DFT results

crystal	symmetry	theory	calculated min. direct gap (G0W0, incl. SOC) [eV]	calculated G0W0+SOC direct–fundamental gap difference [eV]
Ba2TeF2	I4/mmm	G0W0 from r2SCAN (with r2SCAN's spin-orbit coupling added)	3.93	0.01